Computed values

When Al₄Ni₃ (C2/m) is calculated with DFT-r2SCAN, the calculated VBM–CBM gap is 0.00 eV.